DFT results

SnBS3 [P21/c] by HSE06 hybrid DFT -> calculated E_g (1L) 2.86 eV
As₂Te₃ (diarsenic tritelluride) [#166] by HSE06 hybrid DFT -> calculated E_g (1L) 0.95 eV
GeP₂S₆ [#146] by HSE06 hybrid DFT -> calculated E_g (1L) 2.00 eV
TaOF₃ (tantalum oxide trifluoride) [#63] by HSE06 hybrid DFT -> calculated E_g (1L) 4.97 eV
Ba₃Sr₂Au₄Zn₂ [#164] by r2SCAN+rVV10 -> calculated E_g (1L) 0.00 eV
LiRhCl₄ [#10] by HSE06 hybrid DFT -> calculated E_g (1L) 2.65 eV
KAg₂MnBr₈ [#2] by r2SCAN+U+rVV10 -> calculated E_g (1L) 0.11 eV, calculated single-layer minimum direct E_g (same spin channel) 0.18 eV
Y₂GeCl₂ [#166] by HSE06 hybrid DFT -> calculated E_g (1L) 0.55 eV
Cu₂GeF₈ [#12] by HSE06 hybrid DFT -> calculated E_g (1L) 5.11 eV
CH₅ClNO₃PZn [#14] by r2SCAN+rVV10 -> calculated E_g (1L) 5.52 eV, calculated monolayer direct band gap 5.66 eV
AuAlTe [#12] by HSE06 hybrid DFT -> calculated E_g (1L) 0.91 eV
P (elemental phosphorus) [#64] by HSE06 hybrid DFT -> calculated E_g (1L) 1.52 eV